Simulation summary

Bi3AlO6 [Cmc21] / HSE06 with spin-orbit coupling where it matters, over all directions / electron band mass: 1.30 m₀
HfNb₃Ga₂C₂ [P3m1] / r2SCAN+rVV10 / volume per atom: 15 Å³/atom
RhV₂S₄ [C2/m] / r2SCAN+rVV10 / magnetic moment: 0.0 μB per atom
TmFe₂B₂ [I4/mmm], (001) facet / DFT (r2SCAN) (remark: on (001), O next to Tm, H to B and Tm) / E_ads(dissociated H₂O, adjacent fragments, r2SCAN): -2.94 eV
Ba₁₆MnHf₇O₃₂ [P4/mmm] / DFT (r2SCAN) / modulus of rigidity: 62 GPa / Young's modulus: 157 GPa
Ba3ScBi3 [Cmce], Fe on Sc's site / the study of a defect (r2SCAN+rVV10, along one configuration coordinate) / full width at half maximum of the defect emission at 300 K: 0.26 eV / Huang–Rhys parameter S of the defect center: 16.7
Zr₉O₂N₄ [P3̄c1], (112̄6) facet / DFT (r2SCAN) / work function: 2.9 eV
Cu₃RuO₆ [R3̄] / DFT (r2SCAN) / modulus of rigidity: 70 GPa / Young's modulus: 186 GPa
CaCrO₄ [I4₁/amd] / hybrid DFT (HSE06) / theoretical smallest direct gap: 3.69 eV
Ba24GeSi7O40 [I-4m2], (110) surface / DFT (r2SCAN) / surface energy per unit area: 0.8 J/m^2
Ca₂₄RhRu₅O₃₆ [P3̄] / DFT (r2SCAN) / bulk modulus B0: 120 GPa
weberite (Na₂MgAlF₇) / hybrid DFT (HSE06) / theoretical E_gap: 9.3 eV